With DFT (PBE), we obtain for monoclinic Li7VAs4 (C2/c) a calculated min. direct gap of 1.044 eV.
Calculations on trigonal InGa2As2Sb (P3m1) with PBE+D3(BJ) (remark: doubtful) yield a shear modulus (VRH average) of 28.19 GPa, a Young's modulus E in the Hill approximation of 71.76 GPa, a second-order elastic constant C11 of 93.13 GPa, a second-order elastic constant C12 of 33.21 GPa, a second-order elastic constant C13 of 27.69 GPa and a second-order elastic constant C33 of 111.2 GPa.
With DFT (PBE), we obtain for cubic barium dichloride (Fm-3m) an ε(0) of 8. In the lab, BaCl2 (Pnma) shows a static permittivity of 11.4 (293 K, anhydrous).
Calculations on WAs2 (I4/mmm) with PBE+rVV10L (remark: doubtful: it includes the strain energy of another functional's geometry) yield an enthalpy of formation of 0.2 eV atom⁻¹.
Calculations on NiCu (P-6m2) with DFT-LDA yield a V/N of 10 Å³/atom.
Calculations on trigonal Ga2AlPAs2 (P3m1) ([0001] axis strained uniaxially by -1.2%) with DFT (PBE) (remark: doubtful) yield an orientationally averaged electronic relative permittivity ε_r,∞ of 11.45.
Calculations on tetragonal InAlO3 (I4/mcm) with DFT-LDA yield a V/N of 10 Å³/atom.
Calculations on PX-phase lead titanium oxide ([001] axis strained uniaxially by +1%) with DFT (PBE) yield a CBM effective mass of 1.09 m_0.
Calculations on tetragonal ordered Cd0.5Zn0.5Te (P-4m2) (uniaxial [001] strain of +1.6%, laterally clamped) with DFT (PBEsol) yield a CBM effective mass of 0.07 m_0.
Calculations on 2H-aluminium phosphide with GFN1-xTB (tight binding) yield a shear modulus (VRH average) of 36.86 GPa, a Young's modulus E in the Hill approximation of 93.80 GPa, a second-order elastic constant C11 of 122.9 GPa, a second-order elastic constant C12 of 48.36 GPa, a second-order elastic constant C13 of 33.71 GPa and a second-order elastic constant C33 of 140.2 GPa.
Calculations on orthorhombic MnNi2Cu (Cmmm) ([100] axis strained uniaxially by -0.5%) with PET-OMat-S (machine-learned potential) (remark: doubtful: it relaxed to a cell whose proportions differ from the given one's by over 8%) yield a V/N of 12 Å³/atom.
Calculations on monoclinic ordered Sn0.25Ge0.75 (C2/m) with DFT (PBE) (remark: doubtful) yield a density of electronic states g(E) within roughly 0.2 eV on either side of the Fermi level of 0.071 states/eV per atom.